[r2SCAN+SOC] BaCa2Au2 (space group Cmc21) (remark: doubtful: it includes the strain energy of another functional's geometry): formation energy = -0.68 eV/atom
[DFT-r2SCAN] LiRaAgAs2 (lithium radium silver arsenide) (space group No. 22): lattice constant a = 6.623 angstrom, unit-cell parameter b = 6.625 angstrom, c = 10.81 angstrom, ρ_calc = 6.870 g/cm^3, ⟨d_NN⟩ = 2.838 angstrom, average distance from Li to its 4 nearest neighbors = 2.734 angstrom